First-principles data

| formula | space group | system | functional | DOS within ~0.4 eV of EF [states/eV per atom] |
|---|---|---|---|---|
| Nb₅Se₄ (niobium selenide) | I4/m | zinc on the niobium site (ZnNb) (7-fold site), 1 in 15 | PBEsol | 0.487 |